DFT results

crystal; space group; system; method; result
NaBa2AgBr6; R3; at 0.5 GPa; PBEsol; "minimum optical phonon frequency ω_min at the Γ point (imaginary modes negative) 41.75 cm-1; average ε∞ 3.564; directionally averaged long-wavelength refractive index 1.888; birefringence (ne − no) -0.030"
tetragonal WRu3Si2; P4/mmm; -; HSE06; computed Eg 0.00 eV
gamma-SrRh2As2; -; -; r2SCAN; volume 19.9 A^3/atom
orthorhombic Mg4ZnS2Se3; Imm2; -; HSE06; computed smallest direct gap 3.606 eV